DFT results

Within r²SCAN, monoclinic Au2CdSiSe3Te (#8) is found to have a mean electron effective mass of 0.14 m_e.
trigonal In5SbSe9 (#157) was studied in r2SCAN+D3(BJ), where its mean electron effective mass equals 0.48 m_e.
Within mBEEF, CO2 (P42/mnm) is found to have a mean electron effective mass of 0.71 m_e.
PbGeBr4 (C2/m) was studied in optB88-vdW, where its mean electron effective mass equals 0.38 m_e.
A sheet of Mo2S2SeTe (+1.6% biaxial strain in its plane) was studied in HSE12s, where its mean electron effective mass equals 0.42 m_e.
Within rVV10, C4H12I4N2 (P-1) (remark: doubtful) is found to have a mean electron effective mass of 1.25 m_e.
Within PBEsol, Zr3GeO8 (I-42m) (remark: doubtful) is found to have a mean electron effective mass of 1.24 m_e.
rhombohedral Zn4Be3S6Se (#160) was studied in r²SCAN, where its mean electron effective mass equals 0.41 m_e.
Ga3B5N7P (P3m1) was studied in SG4 (remark: doubtful: the gap is so narrow that the bands may be inverted), where its mean electron effective mass equals 0.88 m_e.
Within mBEEF, CSe2 (Cmce) (at 3 GPa) is found to have a mean electron effective mass of 0.75 m_e.
Within PBEsol, tetragonal Li2ZnGeS4 (#121) (remark: doubtful) is found to have a mean electron effective mass of 0.27 m_e.
Within r2SCAN+D4, C10H6I2N2O4 (P-1) is found to have a mean electron effective mass of 4.73 m_e.
Within PBEsol, rhombohedral La3Au3Bi2AsH3 (#146) is found to have a mean electron effective mass of 1.01 m_e.
Within optB88-vdW, rhombohedral MgIn2SiO6 (#148) (in the MgY2SiO6 lattice) is found to have a mean electron effective mass of 0.29 m_e.
Within vdW-DF2, tetragonal Ba2Al2O5 (#123) (P = 20 GPa) is found to have a mean electron effective mass of 0.68 m_e.
Within optPBE-vdW, C10HgMn2O10 (P-1) (at 1.5 GPa) is found to have a mean electron effective mass of 3.79 m_e.
Within rev-vdW-DF2, HfZr2Se6 (P-31c) (remark: doubtful: the gap is so narrow that the bands may be inverted) is found to have a mean electron effective mass of 0.43 m_e.
orthorhombic MnGeO2 (#36) (+2% biaxial strain in (010), no Poisson relaxation) was studied in rev-vdW-DF2, where its mean electron effective mass equals 0.39 m_e.
Within r²SCAN, Hg2Cd4S3Se3 (P3m1) is found to have a mean electron effective mass of 0.06 m_e.
Within r2SCAN+rVV10, rhombohedral PbSrPBr (#160) is found to have a mean electron effective mass of 0.27 m_e.
monoclinic C3BrN (#11) was studied in PBEsol+D3, where its mean electron effective mass equals 0.80 m_e.
Within rVV10, triclinic C6H12O6Re2S2 (#2) (P = 8 GPa) (remark: doubtful) is found to have a mean electron effective mass of 1.90 m_e.
Within rVV10, C10H4F2O2Te (Pnma) is found to have a mean electron effective mass of 2.36 m_e.
Within SCAN, orthorhombic TiBr2I2 (#65) (under +3.6% shear between [001] and [100]) (remark: doubtful) is found to have a mean electron effective mass of 0.63 m_e.